DFT results

GGA-PBEsol gives Cu2InScO4 [P2/m] a shear modulus (VRH average) of 38.80 GPa and a Hill Young's modulus EH of 106.5 GPa.

PET-OMat-S (machine-learned potential) predicts that InAuO [Cmme] has a cell volume per atom of 21.9 Å³ per atom.

GGA-PBE predicts that SnSiO₄ [P2] (-1% biaxial strain in the (001) plane) has a strain-induced change in total energy of 0.502 meV/atom and a half-trace of the in-plane stress tensor (compression negative) of -0.510 GPa.

PET-OMat-S (machine-learned potential) gives CaLaAl8 [Cmmm] an enthalpy of formation of -0.28 eV/atom.

GGA-PBE gives In₂PAs [I4̄2d] a cell volume per atom of 27.9 Å³ per atom.

PET-OMat-S (machine-learned potential) predicts that Sc₂Ni₂SnTe [R3m] (at 6 GPa) has a cell volume per atom of 18.2 Å³ per atom.

r2SCAN meta-GGA predicts that Ni₇Ru [Fm3̄m] (remark: doubtful) has a Poisson's ratio νH in the Hill approximation of 0.300, a longitudinal acoustic velocity (polycrystalline average) of 6.093 km/s, a shear sound speed (polycrystalline) of 3.256 km/s and an elastic Debye temperature θD of 485.4 K.

EAM (force field) predicts that Ti₃MoAl₈ [Imm2] (-3% uniaxial strain along [100]) has a cell volume per atom of 17.0 Å³ per atom.

DFT-LDA predicts that ZrNbN₂ [I4₁/amd] has a density of states within about 0.2 eV of the Fermi energy of 0.442 states/eV per atom.

PBE+SOC predicts that a nanosheet of nickel(II) selenide (+2% biaxial strain in its plane) has a density of states within about 0.2 eV of the Fermi energy of 1.181 states/eV per atom.

PET-OMat-S (machine-learned potential) gives Fe₇Ni [C2/m] a shear modulus (VRH average) of 73.95 GPa and a Hill Young's modulus EH of 188.6 GPa.

GGA-PBEsol predicts that LaNaO₂ [R3̄m] (on the lattice of LaCuO2) has a lowest zone-center optical phonon frequency (negative if imaginary) of -158.7 cm^-1.